polar orthorhombic (Pca21) HfO2 with Gd on 6.25% of the cation sites and compensating vacancies on 1.56% of the O sites, (111) film, in-plane biaxial strain +2%, a single quasi-random Hf30Gd2O63 configuration; r2SCAN+rVV10; mean Z* of Gd: 4.01 e; mean Z* of Hf: 5.17 e; mean Z* of O: -2.59 e
amorphous In-Ga oxide (In:Ga = 3:1), In atom (with a share of the trapped electrons; neighbours O at 2.19, 2.20, 2.27, 2.42 and 2.44 Å; nearest metal In at 2.97 Å; 2.66 Å from the defect) at interstitial H (charge -1; as a hydroxyl; nearest metals In at 2.5 Å, In at 2.7 Å, In at 2.7 Å, In at 2.7 Å and In at 2.8 Å); r2SCAN (remark: a learned potential made the glass; it may ionize in a larger cell; metals trap two of the electrons, and in HSE06 such forms are almost never as stable as charge +1); gain ΔN_s in sphere-integrated s-state occupation, referenced to the same atom in the defect-free system: 0.14
monolayer H-MoTe2 on a polar monolayer of α-In2Se3-type Ga2S3, 1×1 on 1×1 cells, the polar layer strained to fit, the polar layer's dipole towards H-MoTe2, which lies on its fourfold side; rev-vdW-DF2 (remark: not checked against measurements); interlayer E_bind: 19.44 meV/Å^2; vdW gap d_vdW (atomic plane to atomic plane): 3.290 Å; electric potential of the vacuum above relative to the vacuum below: 1.457 V
TiCl3(ads) → TiCl2(ads) + Cl(ads) on TiSi2(111) (C54 phase, Si termination, Si precoverage 13.2 nm⁻²), supercell area of 1.36 nm²; harmonic transition-state theory on r2SCAN+rVV10//rev-vdW-DF2 (remark: the same calculation in rev-vdW-DF2 missed its lab check on clean surfaces' barriers; the search may have missed a lower arrangement of the layer); log10(k_f/s⁻¹) at 200 °C: 2.3; log10(k_f/s⁻¹) at 300 °C: 4.0; log10(k_f/s⁻¹) at 400 °C: 5.2
CN(ads) on O-precovered Mo(110) with an O areal density of 10.7 × 10^14 cm⁻², supercell area of 1.12 nm²; optB88-vdW//rev-vdW-DF2 (remark: the same calculation in rev-vdW-DF2 missed its lab check on clean surfaces; the layer has a lower arrangement that the search missed); formation energy relative to CH4(g), NH3(g) and H2(g): 1.29 eV; ΔΔE_ads vs. clean surface (positive = weaker binding): 0.86 eV
amorphous In-Ga-Zn oxide (In:Ga:Zn = 2:3:1), Ga atom (bonded to 4 O; 3.63 Å from the defect) at interstitial H (charge -1; as H on metal; nearest metals Ga at 1.6 Å, Zn at 1.7 Å, Ga at 2.5 Å, Ga at 3.0 Å and In at 3.0 Å); r2SCAN (remark: such values missed their lab check; a learned potential made the glass; usually not the lowest form at this charge; includes a lasting rearrangement of the glass); ⁷¹Ga NMR quadrupolar coupling parameter C_Q: -13.3 MHz; asymmetry parameter η of the electric field gradient tensor: 0.83
Ru (space group P63/mmc), step along [1-210] (that of faces tilted towards (10-10)) on the (10-11) surface, unreconstructed, terrace ending in a close pair of planes, one layer high, from the vicinal (30-32) surface with terraces 13.4 Å wide, lowest-energy edge termination in PBEsol, whose least coordinated atom is Ru with 8 neighbours; PBEsol (remark: the same calculation in r2SCAN+rVV10 missed its lab check; depends on the convention for the terraces' area, here their perpendicular projection); E_step per period along the step: 300 meV; ledge energy per unit length: 111.5 meV/Å
regular Al-O bond near the a-Al2O3/a-InGa3Zn2O8 interface, 1.9 Å into the amorphous Al2O3 from interface 1, total charge 0, reaction: Al-O + H2 → Al-H + H-O; HISS + transition-state theory with a kT/h prefactor (remark: one path at one site in one model; not checked against measurements); common logarithm of the forward rate coefficient in s⁻¹, with zero-point correction, at 125 °C: 2.4; common logarithm of the forward rate coefficient in s⁻¹, with zero-point correction, at 400 °C: 6.9
gaseous AlH2(NiPr2), name: (diisopropylamido)dihydridoaluminium; r2SCAN-D4//ωB97X-D3(BJ) (remark: not checked against measurements; the ion is at best metastable); adiabatic electron affinity (AEA): 0.16 eV; E(neutral) − E(anion) at the anion's equilibrium geometry: 0.78 eV
Ir on Mo's site in free-standing monolayer 2H-MoS2; HSE06 (remark: such values missed their lab check); (+2/+1) double donor level above the valence band: -0.15 eV; (+2/+1) double donor level below the conduction band: 2.37 eV; CTL (+2/+1) w.r.t. vacuum: -6.52 eV; (+1/0) donor level above the valence band: 1.02 eV; (+1/0) donor level below the conduction band: 1.20 eV; CTL (+1/0) w.r.t. vacuum: -5.35 eV
the gas-phase dissociative ionization e⁻ + SiHFClI → SiHFCl⁺ + I + 2 e⁻; CCSD(T)//ωB97X-D3(BJ) (remark: not checked against measurements); thermodynamic threshold (T = 0 K): 11.23 eV
the gas-phase dissociation SiMe2(CF3)⁺ → SiMe(CF3)⁺ + CH3; ωB97M-V//ωB97X-D3(BJ) (remark: not checked against measurements); dissociation energy D_0: 4.36 eV
SiO2 (amorphous, Si:OH = 6:1, model formula Si36O75H6), reaction Si-O + H2 → Si-H + H-O of one molecule with one Si-O bond, at one 1.63 Å bond picked for a low product, with the attacked Si bonded to 4 O, and the leaving O to 2 Si at an angle of 125° to the bond, in the product; r2SCAN+rVV10 (remark: the glass is a bond-switching model); Si(attacked)–O(leaving) distance: 4.37 Å; Si···H separation of the attacked centre and the guest molecule's attacking atom: 1.46 Å; d(H_attacking–H_transferred): 3.46 Å; interatomic distance between the departing O and the migrating H: 0.97 Å
amorphous SiO2 between Pt(111) electrodes, Pt atom (bonded to 1 O at 2.00 Å and 9 Pt at 2.72 to 2.86 Å; in the electrode's outer plane) in a stack; r2SCAN ΔSCF (remark: atoms' shifts narrowly missed their lab check; one small model of the interface; the stack has a lower, rebuilt form); relative Pt 4f binding energy (mean line inside the electrode set to zero): 0.35 eV
2-atom Ir cluster on the bare IrO2(110) surface, most stable configuration found, no reaction with the surface; RPBE (remark: the same calculation in r2SCAN+rVV10 missed its lab check; may include a change of the surface itself; the thin slab distorts); binding energy per atom relative to isolated adatoms (positive = bound): 0.97 eV; energy required to detach a single atom from the cluster onto the bare surface as an isolated adatom: 1.95 eV
3C-silicon carbide (space group No. 216), Gd-for-C substitution (Gd_C); r2SCAN with HSE06 band edges (remark: an unsure finite-size correction; this method missed its lab check; 4f levels left out); (+4/+3) transition level above the valence band: 0.35 eV; (+4/+3) transition level below the conduction band: 1.88 eV; (+3/+2) triple donor level above the valence band: 1.11 eV; (+3/+2) triple donor level below the conduction band: 1.12 eV
first transition state in the aqueous cleavage of the Si-Si bond of SiHF2-SiH3 (a cluster model of silicon) by water, 3 further explicit waters, in pure water, associative path; at this point: Si-O forms and 2 H transfers; ωB97M-V/SMD//B3LYP-D4; Wiberg bond index of the Si–Si bond to the leaving group: 0.91; net atomic charge of the silicon centre from intrinsic atomic orbitals: 1.33 e; IAO charge q(Si) of the leaving atom: 0.28 e; WBI of the forming Si–O bond: 0.50
Rh_2 adsorbed on TMS-functionalized α-cristobalite SiO2(101) (2.4 O-TMS and 2.4 OH groups per nm²), most stable configuration found, no reaction with the surface; HSE06+D3(BJ)//r2SCAN+rVV10 (remark: the same calculation in r2SCAN+rVV10 missed its lab check; an atom lies within the surface; may include a change of the surface itself; rests on an intact structure that is metastable against reacting with the surface; the flat form isn't level); binding energy per atom relative to isolated adatoms (positive = bound): 0.29 eV; energy required to detach a single atom from the cluster onto the bare surface as an isolated adatom: 0.58 eV
clean Si(001)-2×1, reaction SiHCl(g) → SiHCl* (addition to dangling bonds; the Si atom bridges the two sites) at the two atoms of one dimer (bare Ge and bare Ge), 2.36 nm² cell; r2SCAN+rVV10 (remark: not checked against measurements); energy change on going from the separated reactants to the product: -2.81 eV
a free-standing (-111) film of 5 cation layers cut from monoclinic (P21/c) HfO2, with 4 HF taken up on each face per 44 Å² cell; r2SCAN+rVV10 (remark: not checked against measurements); tensile (+) or compressive (−) surface stress along the cell's 6.69 Å axis: -0.36 N/m; τ_⊥ (surface stress normal to the 6.69 Å cell edge, tension positive): -0.64 N/m; unsigned shear surface stress along the cell's 6.69 Å side: 0.13 N/m
bare TiN(100), (diethylamino)trimethylsilane adsorbed, 1.16 nm² cell; transition-state theory on rev-vdW-DF2//r2SCAN+rVV10 (remark: not checked against measurements); Arrhenius parameter E_a of molecular desorption at 250 °C: 0.69 eV; lg(k_des/s⁻¹), molecular desorption, T = 150 °C: 11.1; lg(k_des/s⁻¹), molecular desorption, T = 250 °C: 12.7
bare W(110), ordered monolayer of the alkyne C14H26 (R-C≡CH → RCC* + ½ H2, R = dodecyl), 4.72 molecules per nm², 1 per cell; optB88-vdW on rev-vdW-DF2 geometries (remark: this kind of calculation missed its lab check; such changes were mostly too negative; noisy by about 0.05 eV); work-function modification Δϕ due to the coating: -1.07 eV
SrNi2Al9 (space group P6/mmm); r2SCAN; cell parameter a: 7.873 Å; lattice constant c: 3.913 Å
initially bare Rh(111), after adsorbing 4.0 H per nm², removal of one surface atom as Rh(g), 0.75 nm² cell; rev-vdW-DF2//r2SCAN+rVV10 (remark: not checked against measurements; an upper bound; its electronic state is in doubt; r2SCAN+rVV10's magnetism here may be an artefact); E_removal (easiest site found, any ligands from the surface): 7.35 eV
splitting of a free WBr4 molecule into neutral WBr3 and Br fragments; r2SCAN-D4//ωB97X-D3(BJ) (remark: not checked against measurements); ΔE_diss(0 K): 3.49 eV
gas-phase reaction SiH3(NSi2H6) → SiH2 + disilazane, NSi2H6: disilylamido; ωB97M-V//PBE0-D3(BJ) (remark: not checked against measurements); reaction enthalpy change, ΔH_rxn (298 K): 279.7 kJ/mol; Gibbs free energy of reaction at 298 K and 1 bar: 232 kJ/mol; Gibbs free energy of reaction at 500 K and 1 bar: 199 kJ/mol; Gibbs free energy of reaction at 700 K and 1 bar: 167 kJ/mol
gas-phase reaction MnCl(CO)2⁻ → Mn(CO)2 + Cl⁻; ωB97M-V//ωB97X-D3(BJ) (remark: not checked against measurements; a ground state's spin is unsure; spin-contaminated); dissociation energy D_0: 2.50 eV
clean GaAs(110) surface, C atom (bonded to H and 2 C; one of 3 alike) of intact adsorbed pyridine, coverage 0.74 × 10¹⁴ cm⁻²; r2SCAN on r2SCAN+rVV10 geometries (remark: less sure, as electrons probably drifted into a level that the hole pulls down); Bader charge on core-ionised C, counting the hole's positive charge: -1.25 e; Bader electrons gained by the adsorbate upon core-hole creation (overestimates the charge transfer): 0.35
gas-phase EI fragmentation pathway YBr3 + e⁻ → YBr2 + Br⁺ + 2e⁻; CCSD(T)//ωB97X-D3(BJ) (remark: not checked against measurements); thermodynamic threshold (T = 0 K): 16.32 eV
O vacancy in the vicinity of the a-InGaZnO4/a-SiO2 interface (model no. 2), within non-crystalline SiO2, 0.4 Å from interface no. 1; TASK (remark: one site in one model; shallow levels aren't counted; includes a wider rearrangement of the stack); equilibrium charge state for E_F = E_VBM of a-InGaZnO4: 2 e; defect charge state with the Fermi level at the conduction band edge of amorphous InGaZnO4: 0.00 e
indium gallium zinc oxide (space group No. 160), Mg-for-Ga substitution (Mg_Ga), ordered structure, -1 charge state, defect concentration 1×10²⁰ cm⁻³, 300 K, RTA, electron-phonon scattering neglected; PBEsol (partly with r2SCAN force constants) + T-matrix and Boltzmann transport (remark: the same calculation in r2SCAN missed its lab check on dopants that give free carriers; the defect's scattering is probably a little low; the real, disordered material conducts heat much less well); phonon frequency f_50 at 50% of the accumulated κ_ph: 1.6 THz; MFP below which phonons contribute 50% of the lattice thermal conductivity: 190 nm
3C-SiC:Sb (F-43m, [Sb] = 3.0×10²¹ cm⁻³, 6.25% of Si sites), periodic dopants in the neutral charge state, lattice vectors of the r2SCAN-relaxed undoped host, spin-orbit effects omitted; r2SCAN (remark: not checked against measurements); zone-folding-corrected Fermi velocity ratio v_F(doped)/v_F(undoped band): 0.99; unfolded spectral weight at the Fermi level: 99 %; site-projected band weight on Sb (Fermi surface): 14 %; wavefunction weight of the undoped band on the replaced atom at k_F: 4.7 %